Crystal  System  Method  Remark  log10(kd/s⁻¹) for desorption at 200 °C  log10(kd/s⁻¹) for desorption at 300 °C  log10(kd/s⁻¹) for desorption at 400 °C
Ru(10-15) with adsorbed C2H6  -  detailed balance with unit sticking on r²SCAN+rVV10//rev-vdW-DF2  the same calculation in rev-vdW-DF2 missed its lab check on binding energies  7.9  9.0  9.8
Mo(321) with adsorbed MoO2Cl2  -  detailed balance with unit sticking on optB88-vdW//rev-vdW-DF2  the same calculation in rev-vdW-DF2 missed its lab check on binding energies; some starts fell apart, so it may be short-lived  -45.9  -34.7  -26.9
SiF3CH3 on CsCl-type RuSi(110) terminated by both Ru and Si  -  detailed balance with unit sticking on optB88-vdW//rev-vdW-DF2  the same calculation in rev-vdW-DF2 missed its lab check on binding energies  12.0  12.5  12.8
CH3CHCH2 adsorbed on Ir(211)  -  detailed balance with unit sticking on r²SCAN+rVV10//rev-vdW-DF2  the same calculation in rev-vdW-DF2 missed its lab check on binding energies  -6.4  -2.3  0.6
Al(C2H5)3 adsorbed on the Al-terminated RuAl(100) surface  -  detailed balance with unit sticking on rev-vdW-DF2  this method missed its lab check on binding energies  2.0  5.0  7.1
AlCl2I adsorbed on the Al/Co-terminated CoAl(110) surface  -  detailed balance with unit sticking on r²SCAN+rVV10//rev-vdW-DF2  the same calculation in rev-vdW-DF2 missed its lab check on binding energies; a pose with a barely broken bond is lower; some starts fell apart, so it may be short-lived; the slab's lower magnetic state isn't used  -10.0  -5.4  -2.1
Al(CH3)2Cl adsorbed on Al-terminated γ-TiAl(110)  -  detailed balance with unit sticking on r²SCAN+rVV10//rev-vdW-DF2  the same calculation in rev-vdW-DF2 missed its lab check on binding energies; the slab's lower magnetic state isn't used  2.8  5.4  7.2
H2O adsorbed on the Al/Ir-terminated IrAl(110) surface  -  detailed balance with unit sticking on optB88-vdW//rev-vdW-DF2  the same calculation in rev-vdW-DF2 missed its lab check on binding energies  9.3  10.3  10.9
HN(CH3)2 adsorbate on the Si termination of hexagonal MoSi2(10-11)  -  detailed balance with unit sticking on r²SCAN+rVV10//rev-vdW-DF2  the same calculation in rev-vdW-DF2 missed its lab check on binding energies  3.4  5.7  7.4
Co(0001) with adsorbed AlHCl2  -  detailed balance with unit sticking on optB88-vdW//rev-vdW-DF2  the same calculation in rev-vdW-DF2 missed its lab check on binding energies; a bond is so stretched that an adsorbate may be little more than its pieces; some starts fell apart, so it may be short-lived  -1.4  1.6  3.7
HCHO adsorbed on the Si-terminated Mo3Si(110) surface  -  detailed balance with unit sticking on optB88-vdW//rev-vdW-DF2  the same calculation in rev-vdW-DF2 missed its lab check on binding energies  4.0  6.3  7.8
CH3CHO adsorbed on the Ni/Si-terminated NiSi(111) surface  -  detailed balance with unit sticking on optB88-vdW//rev-vdW-DF2  the same calculation in rev-vdW-DF2 missed its lab check on binding energies  -3.1  0.6  3.1
CH3NH2 on Si-terminated MnP-type RhSi(011), axes b < a < c  -  detailed balance with unit sticking on optB88-vdW//rev-vdW-DF2  the same calculation in rev-vdW-DF2 missed its lab check on binding energies  2.3  4.7  6.4
Al(C2H5)2Cp adsorbed on Al-terminated Al3Ti(110)  -  detailed balance with unit sticking on rev-vdW-DF2  this method missed its lab check on binding energies  7.3  9.2  10.5
AlCl2F adsorbed on the Al/Ni-terminated NiAl(110) surface  -  detailed balance with unit sticking on RPBE//rev-vdW-DF2  the same calculation in rev-vdW-DF2 missed its lab check on binding energies  7.7  9.3  10.3
TaBr5 adsorbed on Al-terminated Al3Ta(110)  -  detailed balance with unit sticking on rev-vdW-DF2  this method missed its lab check on binding energies  -6.8  -2.7  0.3
SiHCl3 adsorbed on the Co/Si-terminated CoSi2(110) surface  -  detailed balance with unit sticking on r²SCAN+rVV10//rev-vdW-DF2  the same calculation in rev-vdW-DF2 missed its lab check on binding energies; some starts fell apart, so it may be short-lived  11.6  12.3  12.7
CH3NCH2* on Si-terminated TiSi2(021) (C49 phase, cell with a < c < b)  -  detailed balance with unit sticking on optB88-vdW//rev-vdW-DF2  the same calculation in rev-vdW-DF2 missed its lab check on binding energies  1.1  4.0  6.1
Al(CH2CHCH2)I2 adsorbed on the Al/Rh-terminated RhAl(110) surface  -  detailed balance with unit sticking on rev-vdW-DF2  this method missed its lab check on binding energies; some starts fell apart, so it may be short-lived  -17.7  -11.3  -6.9
Al(CH3)Cl2 adsorbed on Cu(111)  -  detailed balance with unit sticking on optB88-vdW//rev-vdW-DF2  the same calculation in rev-vdW-DF2 missed its lab check on binding energies  4.2  6.3  7.8
Al(iPr-amd)I2 adsorbed on Al-terminated θ-CuAl2(001)  iPr-amd: N,N'-diisopropylacetamidinate  detailed balance with unit sticking on r²SCAN+rVV10//rev-vdW-DF2  the same calculation in rev-vdW-DF2 missed its lab check on binding energies; some starts fell apart, so it may be short-lived  6.1  8.8  10.6
AlH2(MeCp) adsorbed on Al/Sc-terminated Al3Sc(111)  -  detailed balance with unit sticking on rev-vdW-DF2  this method missed its lab check on binding energies; some starts fell apart, so it may be short-lived  -0.5  2.7  4.9
W(110) with adsorbed WCl6  -  detailed balance with unit sticking on r²SCAN+rVV10//rev-vdW-DF2  the same calculation in rev-vdW-DF2 missed its lab check on binding energies; some starts fell apart, so it may be short-lived  -24.0  -17.1  -12.3
EtCpH adsorbed on Ni-terminated δ-Ni2Si(100) (axes b < a < c)  EtCpH: 1-ethylcyclopentadiene  detailed balance with unit sticking on rev-vdW-DF2  this method missed its lab check on binding energies  -4.5  -0.5  2.3